When AgGaSe₂ (Pmn2₁, orthorhombic) is calculated with vdW-DF3-opt2 (remark: doubtful: it includes the strain energy of another functional's geometry), the total energy with respect to the I-42d structure is 73.57 meV per atom. We ran PET-OMat-S+D3(BJ) (machine-learned potential) on CuInS₂ (P3m1, trigonal) and found that its total energy with respect to the I-42d structure is 67.41 meV per atom. When ZnGeAs₂ (R3m, rhombohedral) is calculated with PET-MAD-S 1.6 (machine-learned potential), the total energy with respect to the I-42d structure is 55.04 meV per atom. When CuAu-ordered CuAlSe₂ is calculated with HSE06+D3(BJ) (remark: doubtful: it includes the strain energy of another functional's geometry), the total energy with respect to the I-42d structure is 114.3 meV per atom. When AgAlSe₂ (P3m1, trigonal) is calculated with LDA (remark: doubtful: it includes the strain energy of another functional's geometry), the total energy with respect to the I-42d structure is 48.83 meV per atom. When GeS₂ (P4₂/nmc, tetragonal) is calculated with r2SCAN+rVV10, the total energy with respect to the I-42d structure is 25.94 meV per atom. When Hg₂SSe (P3m1, trigonal) is calculated with vdW-DF2, the total energy with respect to the I-42d structure is 8.35 meV per atom. We ran HSE06 on CuInTe₂ (Pmn2₁, orthorhombic) (remark: doubtful: it includes the strain energy of another functional's geometry) and found that its total energy with respect to the I-42d structure is 56.69 meV per atom. When AgInTe₂ (P-4m2, tetragonal) is calculated with HSE06 (remark: doubtful: it includes the strain energy of another functional's geometry), the total energy with respect to the I-42d structure is 10.47 meV per atom. We ran PET-OMat-S+D3(BJ) (machine-learned potential) on orthorhombic SiS₂ and found that its total energy with respect to the I-42d structure is -2.11 meV per atom. When CuInSe2 (P-4m2) is calculated with HSE06 (remark: doubtful: it includes the strain energy of another functional's geometry), the total energy with respect to the I-42d structure is 0.96 meV per atom. We ran WC on BeZnS₂ (Pmc2₁, orthorhombic) (remark: doubtful: it includes the strain energy of another functional's geometry) and found that its total energy with respect to the I-42d structure is 12.53 meV per atom.